DFT results

- Sc$_{10}$As$_{3}$Se$_{3}$ in P-62m, neutral vacant selenium site (Va$_{Se}$), 32-atom cell: LDA density of states within about 0.4 eV of the Fermi level 0.864 states/eV per atom
- LaNiSiN in P4/nmm, phosphorus incorporated on the nitrogen sublattice (P$_{N}$), 1 in 8: PBEsol density of states within about 0.4 eV of the Fermi level 0.477 states/eV per atom
- CaZn$_{3}$Al (100) in I4mm, 10.4 Å film: SOGGA (remark: doubtful: it includes the strain energy of another functional's geometry) surface energy 1.11 J/m2
- Mg$_{3}$Pd$_{4}$Al$_{2}$ in P-3m1, neutral vacant magnesium site (Va$_{Mg}$) (8-fold site), 36-atom cell, from the pure elements: HSE06 (remark: doubtful: it includes the strain energy of another functional's geometry) formation energy 2.06 eV
- gamma-Nb$_{5}$Si$_{3}$, tungsten incorporated on the silicon sublattice (W$_{Si}$), 5.56% W: PBEsol density of states within about 0.4 eV of the Fermi level 0.657 states/eV per atom
- Ca2Rh2Zn in C2/c: PBEsol (remark: without LO-TO splitting) highest zone-center phonon frequency 245 cm-1
- trigonal Pt2SSeTe2 in P-3m1, Br substitutional on S, site fraction 1/6: r2SCAN+D3(BJ) substitution energy 0.40 eV
- Ti$_{3}$FeRu$_{5}$Si$_{3}$ in Imm2: SevenNet-l3i5 (machine-learned potential) formation energy -0.85 eV/atom